According to r²SCAN, the asymmetric 43.2° grain boundary (5 -8 4)/(-10 -2 1) (Σ35) in fcc Al has a ΔV/A of 0.46 Å.